Computed values

| Formula | Case | Functional | Remark | C_Q(¹⁷O) [MHz] |
|---|---|---|---|---|
| amorphous InGaZnO4 generated with a cooling rate of 270 K/ps | O atom (bonded to 2 In, 1 Ga and 1 Zn; 2.80 Å from the defect) at interstitial H (charge -1; as H on metal; nearest metals Zn at 1.6 Å, In at 1.9 Å, Zn at 2.9 Å, In at 3.1 Å and Ga at 3.2 Å) | HSE06 on r2SCAN geometries | such values missed their lab check; a learned potential made the glass; usually not the lowest form at this charge | -2.74 |